Simulation summary

- V3MoO6 (space group No. 146): r2SCAN+U (remark: not an altermagnet) current spin polarization along the optimal direction 0.00 %, largest altermagnetic band splitting 0.00 eV, average altermagnetic spin splitting 0.000 eV
- Ni2PtGa (space group No. 123): r²SCAN (remark: not an altermagnet) current spin polarization along the optimal direction 0.00 %, largest altermagnetic band splitting 0.00 eV, average altermagnetic spin splitting 0.000 eV
- Co2P3O10 (space group No. 2): r2SCAN+U+rVV10 (remark: not an altermagnet) current spin polarization along the optimal direction 0.00 %, largest altermagnetic band splitting 0.00 eV, average altermagnetic spin splitting 0.000 eV
- Mn3Ga2O8 (space group No. 12): r²SCAN (remark: not an altermagnet) current spin polarization along the optimal direction 0.00 %, largest altermagnetic band splitting 0.00 eV, average altermagnetic spin splitting 0.000 eV
- Bi2VO5 (space group No. 40): r2SCAN+U (remark: not an altermagnet) current spin polarization along the optimal direction 0.00 %, largest altermagnetic band splitting 0.00 eV, average altermagnetic spin splitting 0.000 eV
- Mn3V2Si3O12 (space group No. 230): r2SCAN+U (remark: not an altermagnet) current spin polarization along the optimal direction 0.00 %, largest altermagnetic band splitting 0.00 eV, average altermagnetic spin splitting 0.000 eV
- LaCo2Ge2 (space group No. 139): r²SCAN (remark: not an altermagnet) current spin polarization along the optimal direction 0.00 %, largest altermagnetic band splitting 0.00 eV, average altermagnetic spin splitting 0.000 eV
- Fe13Ga3 (space group No. 38): r²SCAN (remark: not an altermagnet) current spin polarization along the optimal direction 0.00 %, largest altermagnetic band splitting 0.00 eV, average altermagnetic spin splitting 0.000 eV
- FeAl (space group P4/mmm): r²SCAN (remark: not an altermagnet) current spin polarization along the optimal direction 0.00 %, largest altermagnetic band splitting 0.00 eV, average altermagnetic spin splitting 0.000 eV
- NiO (space group No. 225): r2SCAN+U (remark: not an altermagnet) current spin polarization along the optimal direction 0.00 %, largest altermagnetic band splitting 0.00 eV, average altermagnetic spin splitting 0.000 eV
- Ba2CoNi4Ge4 (space group No. 12): r²SCAN (remark: not an altermagnet) current spin polarization along the optimal direction 0.00 %, largest altermagnetic band splitting 0.00 eV, average altermagnetic spin splitting 0.000 eV
- MnFe3Al4 (space group No. 139): r²SCAN (remark: not an altermagnet) current spin polarization along the optimal direction 0.00 %, largest altermagnetic band splitting 0.00 eV, average altermagnetic spin splitting 0.000 eV
- Mn2Fe3Al4 (space group No. 139): r²SCAN (remark: not an altermagnet) current spin polarization along the optimal direction 0.00 %, largest altermagnetic band splitting 0.00 eV, average altermagnetic spin splitting 0.000 eV
- CuZnP2O7 (space group No. 5): r2SCAN+U (remark: not an altermagnet) current spin polarization along the optimal direction 0.00 %, largest altermagnetic band splitting 0.00 eV, average altermagnetic spin splitting 0.000 eV
- ZrCoSi (space group No. 62): r²SCAN (remark: not an altermagnet, but too close in energy to one to be ranked) current spin polarization along the optimal direction 0.00 %, largest altermagnetic band splitting 0.00 eV, average altermagnetic spin splitting 0.000 eV
- Nb4CoPt3 (space group No. 25): r²SCAN (remark: not an altermagnet) current spin polarization along the optimal direction 0.00 %, largest altermagnetic band splitting 0.00 eV, average altermagnetic spin splitting 0.000 eV